[DFT (PBEsol)] InTeS (Cmcm), P substituting for Te, 1 in 12: substitution energy E_sub = 0.3 eV
[SOGGA] Sc5HfZn6, (010) film, ~14 Å slab cut parallel to the {110} planes of the cubic parent structure: near-Fermi-level density of states (DOS, window half-width ≈ 0.2 eV) = 1.087 states/eV per atom
[DFT (r2SCAN)] CaPtH4 (Immm), (100) surface, 5.8 Å film: calculated minimum vertical band gap = 1.760 eV
[MACE-MPA-0 (machine-learned potential)] MoPdRh7 (Imm2): ΔHf = -0.1 eV per atom
[DFT (r2SCAN)] In2Al2N3P (Pm): lattice parameter along the a axis = 5.806 Å, length of lattice vector b = 3.449 Å, lattice parameter c = 6.005 Å
[r2SCAN+D4+SOC] HgZn2SSe2 (Cm), (010)-oriented surface, d_slab = 4.0 Å: CBM depth below vacuum = 3.7 eV
[AM05] K3TiTa2O9 (P-3m1): near-Fermi-level density of states (DOS, window half-width ≈ 0.4 eV) = 0.379 states/eV per atom
[optB88-vdW] Sc2RhGa3 (P63/mmc), (10-10) surface, 4.5 Å film: near-Fermi-level density of states (DOS, window half-width ≈ 0.2 eV) = 0.937 states/eV per atom
[HSE12s] ordered Sr0.75Ca0.25FeO3 (P4/mmm), neutral Sr vacancy (site 2 of 3), 40-atom simulation cell: largest single-site spin moment (m_max) = 3.777 Bohr magnetons
[DFT (r2SCAN)] TiSiO4, (010) film, about 9 Å thick (on the ordered crystal's own axes), with Se for the outermost O (remark: doubtful): work function = 5.2 eV
[PET-OMAD-S (machine-learned potential)] ordered InP0.125As0.75Sb0.125 (Fmm2), substitutional Ge impurity at the In site (next to 2 As, 1 P and 1 Sb), site fraction 1/16: substitution energy E_sub = 0.6 eV
[optB88-vdW] ordered In0.2Al0.8As0.4Sb0.6 (Cm) (remark: doubtful): hole effective mass (harmonic mean over directions) = 0.177 m_e
[PET-OMat-S (machine-learned potential)] B20 NiSi (P213), substitutional Ru impurity at the Si site, site fraction 1/16: substitution energy E_sub = -1.2 eV
[rev-vdW-DF2] Ta2Mo3S5Se5 (Cm) (remark: doubtful: it includes the strain energy of another functional's geometry): ΔHf = -0.9 eV per atom
[DFT (PBEsol)] PdAu3In2 (C2/m): lattice parameter along the a axis = 13.05 Å, length of lattice vector b = 3.764 Å, lattice parameter c = 9.639 Å, mass density = 14.12 g/cm^3, average nearest-neighbor distance ⟨dNN⟩ = 2.794 Å, lattice parameter β (conventional cell) = 112.9 deg
[rVV10] FeRhSe2 (P-4m2), sheet, N = 3 layers: near-Fermi-level density of states (DOS, window half-width ≈ 0.2 eV) = 0.505 states/eV per atom